Calculated properties

Compound	Symmetry	Method	Result
ordered HfRhCuIn0.5Al0.5	P-4m2, tetragonal	r²SCAN	interband ε2 (0.5 eV) 42; interband ε2 (0.75 eV) 14; interband ε2 (1 eV) 13; interband ε2 (1.25 eV) 43; interband ε2 (1.5 eV) 20; interband ε2 (2 eV) 9.0
ScIr2Ga	P4/mmm, tetragonal	r²SCAN	volume 15.0 Å³ per atom
Zn3TeO6 (zinc orthotellurate)	C2/c, monoclinic	r²SCAN	electron effective mass 0.27 electron masses
C16H12BrN	C2, monoclinic	r2SCAN+rVV10 shifted to the HSE06 gap	onset of direct absorption at 1 per μm 4.78 eV; calculated onset above band gap 0.05 eV; onset of direct absorption at 10 per μm 4.86 eV; direct absorption at 589 nm 0.00 per μm; efficiency of an ideal solar cell 0.5 μm thick by direct absorption 0.0 %
Sr2Cu3AuSn4	P-4m2, tetragonal	r²SCAN	states at the Fermi level per eV per atom of its element (Sr 4d) 0.35; states at the Fermi level per eV per atom of its element (Cu 3d) 0.11; states at the Fermi level per eV per atom of its element (Au 5d) 0.12; states at the Fermi level per eV per atom of its element (Sn 5s) 0.067; states at the Fermi level per eV per atom of its element (Sn 5p) 0.48
TiMoFe4	F-43m, cubic	r²SCAN	states at the Fermi level per eV per atom of its element (Ti 3d) 1.00; states at the Fermi level per eV per atom of its element (Mo 4d) 1.94; states at the Fermi level per eV per atom of its element (Fe 3d) 0.60
Y3Ru4Al12	P6_3/mmc, hexagonal	r²SCAN	elastic constant (C11) 248 GPa; elastic constant (C12) 90.8 GPa; elastic constant (C13) 61.0 GPa; elastic constant (C33) 256 GPa; elastic constant (C44) 74.7 GPa
Ru5IrGa6	Immm, orthorhombic	r²SCAN	states at Fermi level with spin-orbit coupling 0.77 per eV per atom
YPdAs2	I4/mmm, tetragonal	r²SCAN	calculated band gap 0.00 eV
Ra2CeTaO6	C2/m, monoclinic	r2SCAN+U shifted to the HSE06 gap	refractive index at long wavelengths 2.00; electronic permittivity 4.00; refractive index at 589 nm 2.04; birefringence at long wavelengths 0.004; birefringence at 589 nm 0.004; onset of direct absorption at 1 per μm 4.54 eV
Na2Ag2NpS4	C2/m, monoclinic	r²SCAN	electron density of states mass 6.9 m_e; effective density of conduction states at 300 K 4.6e+20 per cm³; distance to the next conduction band of its spin 0.00 eV; hole mass 1.4 m_e; hole density of states mass 1.8 m_e; effective density of valence states at 300 K 6.1e+19 per cm³
C24H18Cl4Mn2N12	P-1	r2SCAN+rVV10	elastic constant (C24) 1.6 GPa; elastic constant (C25) 1.0 GPa; elastic constant (C26) -0.1 GPa; elastic constant (C34) 0.5 GPa; elastic constant (C35) 5.9 GPa; elastic constant (C36) -1.4 GPa
TiVW	P4/nmm, tetragonal	r²SCAN	states at the Fermi level 1.13 per eV per atom
Sr5Mg4Ag	P4/mmm, tetragonal	r²SCAN	electrons per atom (filled shells, Ag 4d) 9.9; band centre from the Fermi level (filled shells, Ag 4d) -4.71 eV
BaLa5Sb6	C2/m, monoclinic	r2SCAN+rVV10	elastic constant (C46) 18.1 GPa
SrAu2F8	I-4	HSE06	calculated band gap 4.72 eV